Simulation summary

Crystal; System; Theory; Remark; Result
Bi_Ti substitutional defect in amorphous Ru50Ti50; averaged over sites; PBEsol on r²SCAN geometries; "not checked against measurements; a learned potential made the glass; only 1 site gave a value; sites were chosen for an easy hop of the host's atom"; "solute–vacancy binding energy for an adjacent Ti vacancy (positive = attraction) 0.40 eV; migration energy for exchange with a neighbouring Ti vacancy 0.37 eV"
Pt_Ti substitutional defect in amorphous TiSi; averaged over sites; RPBE on r²SCAN geometries; "not checked against measurements; a learned potential made the glass; some hops differ from the host atom's; sites were chosen for an easy hop of the host's atom"; "solute–vacancy binding energy for an adjacent Ti vacancy (positive = attraction) 0.07 eV; difference in vacancy-mediated diffusion activation energy from Ti self-diffusion, taken as barrier difference less vacancy binding energy -0.34 eV"